formula, symmetry, case, measured, method, remark, result
Zr3CN2, #12, C2/m order with 50% unlike pairs, -, r2SCAN, -, volume 12.4 Å³ per atom
FeSi-type ruthenium monosilicide, #198, -, -, PBE, doubtful: the gap is so narrow that the bands may be inverted, effective mass of electrons 1.02 m₀
praseodymium nitride (PrN), #225, +0.5% biaxial strain in the (001) plane, -, PBEsol, -, net spin moment 0.92 μB/atom
HfSTe, #187, -, -, PBE+D3(BJ), -, D(E) averaged from about 0.2 eV below to about 0.2 eV above EF 0.515 states/eV per atom
Hf2NbN3, #65, -, -, r2SCAN+rVV10, doubtful: it includes the strain energy of another functional's geometry, energy relative to the ordered I4/mmm structure 8.436 meV atom⁻¹
HfZrMoN3, P3m1, -, -, PBEsol, -, D(E) averaged from about 0.4 eV below to about 0.4 eV above EF 0.490 states/eV per atom
HfZr2TaO8, #115, -3% biaxial strain in the (100) plane, -, PBEsol, -, cell length c 9.892 Å; mass per unit volume 8.904 g/cm³; average nearest-neighbor distance 2.080 Å; shortest Zr nearest-neighbour distance 2.070 Å; maximum first-shell Zr–neighbour separation r_max 2.303 Å; lattice strain Δd/d0 of the (100) planes 2.329 %
anatase-type zirconia, -, "+3% uniaxial strain along [001], other dimensions held", "unstrained ZrO2 (baddeleyite, P21/c): size of the birefringence = 0.07 (single crystal, at 589 nm); unstrained ZrO2 (phase not stated): electronic permittivity = 4.8 (from refractive index squared), refractive index = 2.2 (mean index)", PBEsol, -, lowest optical phonon frequency at Γ (imaginary shown as negative) 128.9 cm^-1; average high-frequency dielectric constant 4.478; long-wavelength index of refraction (isotropic average) 2.116; linear birefringence (e-ray index minus o-ray index) -0.044
PtAu, #123, -1% biaxial strain in the (110) plane, -, r2SCAN+rVV10, -, D(E) averaged from about 0.2 eV below to about 0.2 eV above EF 0.751 states/eV per atom; mean Fermi speed 5.263 10⁵ m/s; strain energy 1.298 meV atom⁻¹; mean biaxial stress (tension positive) -1.335 GPa
CoPd, #166, -, CoPd (phase not stated): saturation moment per atom = 1.16 μB, LDA (VWN), -, net spin moment 1.09 μB/atom
Ni3ISn2N, R3m, -0.5% uniaxial strain along [1-100], -, PBEsol, -, cell length c 12.36 Å; mass per unit volume 7.736 g/cm³; average nearest-neighbor distance 2.097 Å; shortest Sn nearest-neighbour distance 2.258 Å; maximum first-shell Sn–neighbour separation r_max 2.720 Å; average transverse strain 0.172 %
Na3BiO4, Cmmm, "-2.4% biaxial strain in the (001) plane, other dimensions held", -, PET-OMat-S (machine-learned potential), without LO-TO splitting, top zone-centre optical mode 546 cm^-1
TaNbMo2P4, #156, +5.4% shear strain between [1-100] and [0001], -, r2SCAN, -, calculated bandgap energy 0.00 eV
scandium niobate (ScNbO4), #115, at 15 GPa, -, PBE, -, volume 10.0 Å³ per atom
ScSn2TaO6, Pmm2, on the lattice of ScPb2TaO6, -, PBE, -, average nearest-neighbor distance 2.025 Å; mean Sn-site bond distance (CN = 6) 2.576 Å
Ge7C, #156, -, -, PBE, doubtful, D(E) averaged from about 0.2 eV below to about 0.2 eV above EF 0.081 states/eV per atom
HfNb2C3, #12, C2/m order with 39% unlike pairs, -, PET-OMAD-S (machine-learned potential), -, volume 11.4 Å³ per atom
Ta3Mn8Al, #156, -, -, PBE, -, E_f -0.23 eV per atom
Ti2CrFeO6, #1, -, -, PBE+U, -, largest local spin magnetic moment μ_spin 3.720 Bohr magnetons
WNbCrN3, #155, -, -, SevenNet-l3i5 (machine-learned potential), -, lowest optical phonon frequency at Γ (imaginary shown as negative) -118.8 cm^-1
LaI2, -, sheet, -, r2SCAN, -, lowest optical phonon frequency at Γ (imaginary shown as negative) 63.98 cm^-1
B2 nickel monosilicide, -, -, -, RPBE, -, D(E) averaged from about 0.2 eV below to about 0.2 eV above EF 0.315 states/eV per atom; mean Fermi speed 6.853 10⁵ m/s
In2GeSiO7, #8, -, -, MACE-MPA-0 (machine-learned potential), without LO-TO splitting, top zone-centre optical mode 1009 cm^-1
vanadium aluminum carbide MAX phase, -, +2.4% uniaxial strain along [11-20], -, WC, -, D(E) averaged from about 0.2 eV below to about 0.2 eV above EF 0.577 states/eV per atom